When a surface Cu atom (bonded to 9 Cu, and to Cl of the adsorbate; level with the adsorbate-free surface's top heavy atom; one of 6 alike) beside the adsorbed product of the step MoOCl4 → MoOCl3* + Cl* on bare Cu(111) (coverage 1.14 per nm²) is calculated with r2SCAN ΔSCF on r2SCAN+rVV10 geometries (remark: its lab check passed, but had no case like this; may be in another magnetic state; the product may have lower forms), the Cu 2p3/2 binding energy (referenced to the Fermi level, calibrated to one measured line) is 932.45 eV, the Cu 2p3/2 binding energy shift relative to the substrate peak is -0.35 eV, the initial-state Cu 2p3/2 chemical shift referenced to the substrate signal is -0.34 eV and the relaxation contribution to the Cu 2p3/2 chemical shift with respect to the substrate peak is -0.01 eV.